[rev-vdW-DF2] hexagonal intermetallic CaRh3Ga2 (space group P6/mmm), using the LaRh3Ga2 cell parameters (remark: doubtful): electronic DOS in a window of about ±0.2 eV centered on the Fermi energy = 0.552 states/eV per atom
[rev-vdW-DF2] orthorhombic intermetallic Co2Sn3Pb (space group Fmm2), 2 GPa: electronic DOS in a window of about ±0.2 eV centered on the Fermi energy = 0.551 states/eV per atom
[DFT-LDA] monoclinic CN2NbTa2 (space group Cm): electronic DOS in a window of about ±0.2 eV centered on the Fermi energy = 0.456 states/eV per atom
[hybrid DFT (HSE06)] orthorhombic intermetallic Ca2PdNiZn (space group Imm2), (001)-plane biaxial strain: +1.5%: electronic DOS in a window of about ±0.2 eV centered on the Fermi energy = 0.353 states/eV per atom, strain energy = 2.711 meV atom⁻¹, mean in-plane stress σ∥ (positive = tensile) = 1.341 GPa
[WC] TaCo2Ga (space group Fm-3m), -2.4% biaxial strain in the (001) plane: electronic DOS in a window of about ±0.2 eV centered on the Fermi energy = 0.551 states/eV per atom, mean carrier speed at the Fermi energy = 2.645 10⁵ m/s, spin polarisation near the Fermi level = 5.47 %, largest atomic spin magnetic moment = 0.900 μ_B
[hybrid DFT (HSE06)] cubic intermetallic HgLaScCd (space group F-43m): electronic DOS in a window of about ±0.2 eV centered on the Fermi energy = 0.784 states/eV per atom, mean carrier speed at the Fermi energy = 3.961 10⁵ m/s, polycrystalline shear modulus in the Voigt-Reuss-Hill approximation = 25.72 GPa, Hill Young's modulus EH = 67.73 GPa, c11 = 85.88 GPa, c12 = 49.41 GPa
[DFT-LDA] orthorhombic HfTaV2C4 (hafnium tantalum vanadium carbide) (space group Cmmm): electronic DOS in a window of about ±0.2 eV centered on the Fermi energy = 0.497 states/eV per atom
[hybrid DFT (HSE06)] BaSrPdAg (space group Amm2), +1% biaxial strain in the (001) plane: electronic DOS in a window of about ±0.2 eV centered on the Fermi energy = 0.452 states/eV per atom, mean carrier speed at the Fermi energy = 5.476 10⁵ m/s, strain energy = 0.965 meV atom⁻¹, mean in-plane stress σ∥ (positive = tensile) = 0.471 GPa
[DFT-LDA] tetragonal intermetallic Au3Zn2 (space group I4/mmm): electronic DOS in a window of about ±0.2 eV centered on the Fermi energy = 0.256 states/eV per atom
[LDA+U] cubic BaFeO3 (barium iron oxide) (space group Pm-3m): electronic DOS in a window of about ±0.2 eV centered on the Fermi energy = 0.189 states/eV per atom, spin polarisation near the Fermi level = 56.04 %, largest atomic spin magnetic moment = 3.635 μ_B
[DFT (r2SCAN)] cubic CaAlF6 (calcium aluminum fluoride) (space group Fm-3m): electronic DOS in a window of about ±0.2 eV centered on the Fermi energy = 1.404 states/eV per atom
[DFT-LDA] germanium-I: electronic DOS in a window of about ±0.2 eV centered on the Fermi energy = 0.019 states/eV per atom
[DFT (r2SCAN)] Zr2S2SeTe (space group P3m1): electronic DOS in a window of about ±0.2 eV centered on the Fermi energy = 0.226 states/eV per atom
[DFT (r2SCAN)] tetragonal intermetallic V2PtGa (space group P4/mmm): electronic DOS in a window of about ±0.2 eV centered on the Fermi energy = 0.962 states/eV per atom, mean carrier speed at the Fermi energy = 3.346 10⁵ m/s, intraband plasma frequency ωp (isotropic average) = 5.198 eV, free-carrier plasma energy in the ab plane = 5.687 eV, Drude ħω_p (c-axis component) = 4.048 eV, direction-averaged resistivity scaling figure of merit (ρ0λ) = 7.337 10⁻¹⁶ Ω m²
[DFT (r2SCAN)] rhombohedral intermetallic Ru2NiCu (space group R-3m): electronic DOS in a window of about ±0.2 eV centered on the Fermi energy = 1.187 states/eV per atom, mean carrier speed at the Fermi energy = 3.369 10⁵ m/s
[r2SCAN+SOC] cubic intermetallic TiRh4Pt (space group F-43m): electronic DOS in a window of about ±0.2 eV centered on the Fermi energy = 1.383 states/eV per atom
[DFT (PBEsol)] YCuRh2C (space group P4/mmm): electronic DOS in a window of about ±0.2 eV centered on the Fermi energy = 0.661 states/eV per atom, polycrystalline shear modulus in the Voigt-Reuss-Hill approximation = 41.49 GPa, Hill Young's modulus EH = 116.0 GPa, c11 = 303.2 GPa, c12 = 162.7 GPa, c13 = 145.1 GPa
[HSE12s+SOC] HfCu3S4 (space group P-43m) (remark: doubtful: the average over energy may be far from the value at the Fermi level itself, and can even change the other way): electronic DOS in a window of about ±0.2 eV centered on the Fermi energy = 0.857 states/eV per atom
[DFT (PBEsol)] TaS4 (space group P4/mcc): electronic DOS in a window of about ±0.2 eV centered on the Fermi energy = 0.234 states/eV per atom, polycrystalline shear modulus in the Voigt-Reuss-Hill approximation = 55.96 GPa, Hill Young's modulus EH = 134.3 GPa, c11 = 174.6 GPa, c12 = 32.94 GPa, c13 = 19.41 GPa
[DFT (r2SCAN)] tetragonal intermetallic Rh2CdIn (space group P4/mmm): electronic DOS in a window of about ±0.2 eV centered on the Fermi energy = 0.345 states/eV per atom, mean carrier speed at the Fermi energy = 5.872 10⁵ m/s
[DFT (PBEsol)] cubic intermetallic TiNbV4 (space group F-43m): electronic DOS in a window of about ±0.2 eV centered on the Fermi energy = 1.821 states/eV per atom, polycrystalline shear modulus in the Voigt-Reuss-Hill approximation = 20.34 GPa, Hill Young's modulus EH = 58.80 GPa, c11 = 206.9 GPa, c12 = 165.3 GPa, c44 = 20.06 GPa
[DFT (PBEsol)] trigonal intermetallic CaScAu2Ga2 (space group P-3m1), 8 GPa: electronic DOS in a window of about ±0.2 eV centered on the Fermi energy = 0.374 states/eV per atom
[DFT (PBEsol)] tetragonal intermetallic ScZrIr2 (space group P4/mmm): electronic DOS in a window of about ±0.2 eV centered on the Fermi energy = 0.525 states/eV per atom, mean carrier speed at the Fermi energy = 4.737 10⁵ m/s, intraband plasma frequency ωp (isotropic average) = 5.455 eV, free-carrier plasma energy in the ab plane = 4.325 eV, Drude ħω_p (c-axis component) = 7.202 eV, direction-averaged resistivity scaling figure of merit (ρ0λ) = 10.75 10⁻¹⁶ Ω m²
[HSEsol+SOC] rhombohedral CHfSeZr (space group R3m): electronic DOS in a window of about ±0.2 eV centered on the Fermi energy = 0.076 states/eV per atom